DFT results

Within WC, CrTiCa2O6 [No. 123] is found to have a magnetic moment of 0.2 μB per atom.

Within r²SCAN+rVV10, CrPCl [No. 187] is found to have a magnetic moment of 1.0 μB per atom.

Within GGA-PBEsol, ScVLi2O4 [No. 10] is found to have a magnetic moment of 0.2 μB per atom.

ordered Sr0.5Ca0.5RuO3 [No. 121] (-3% uniaxial strain along [110]) was studied in GGA-PBEsol, where its magnetic moment equals 0.3 μB per atom.

Within GGA-PBE, Fe6HfSi6 [No. 191] (remark: not the ground state) is found to have a magnetic moment of 0.6 μB per atom.

Within r2SCAN meta-GGA, Cr2LaKO6 [No. 123] (at 2 GPa) is found to have a magnetic moment of 0.4 μB per atom.

Within DFT-LDA, AlAg2Co [No. 156] (at 5 GPa) (remark: doubtful) is found to have a magnetic moment of 0.3 μB per atom.

Within DFT-LDA, a two-dimensional (2D) nanosheet of CrOBr is found to have a magnetic moment of 1.0 μB per atom.

InFeO3 [Pm-3m] (on the lattice of LaFeO3) was studied in r2SCAN meta-GGA, where its magnetic moment equals 0.8 μB per atom.

Within GGA-PBE, Co9Fe2Mn [No. 123] is found to have a magnetic moment of 1.8 μB per atom.

A two-dimensional (2D) nanosheet of MnPTe3 (+3% biaxial strain in its plane) was studied in HSE06 hybrid DFT, where its magnetic moment equals 0.2 μB per atom.

Ni2FeCr [No. 47] (+0.8% biaxial strain in the (001) plane) was studied in GGA-PBE, where its magnetic moment equals 0.0 μB per atom.